DFT results

[DFT-HSE06] baddeleyite (ZrO2), scandium on the zirconium site, total spin moment of 1 μB in the 0 charge state and 0 μB in the -1 charge state (remark: the same atoms are lower as another defect; such values missed their lab check): effective vibrational energy ħΩ of the charge 0 state along the 0/-1 configuration coordinate = 35 meV, Franck–Condon energy EFC in final charge state -1, from the ground-state geometry of initial charge state 0 = 1.29 eV, Huang–Rhys factor for lattice relaxation after the charge-state change 0 → -1, evaluated in charge state -1 = 29, effective vibrational energy ħΩ of the charge -1 state along the 0/-1 configuration coordinate = 39 meV, free-to-bound emission linewidth at 0 K (electron capture in charge state 0) = 0.59 eV